Calculated properties

## VMoN2 [P-6m2]
r2SCAN meta-GGA results
density of states within about 0.2 eV of the Fermi energy: 0.520 states/eV per atom

## ZrSnSSe$_3$ [#8], two-dimensional structure, 1 layer
PBE+D3(BJ) results
density of states within about 0.2 eV of the Fermi energy: 0.180 states/eV per atom

## TiTaN$_2$(10$\bar{1}$0) surface [#164], 7.6 Å film
r2SCAN+SOC results
density of states within about 0.2 eV of the Fermi energy: 0.536 states/eV per atom

## hcp Ni [P63/mmc], (0001) surface, 16.1 Å film
r2SCAN meta-GGA results
remark: doubtful: the cells may be in different spin or electronic states, so their differences needn't come from the stated change
density of states within about 0.2 eV of the Fermi energy: 1.490 states/eV per atom
spin polarization near the Fermi level: -80.81 %
largest atomic spin magnetic moment: 0.813 μ_B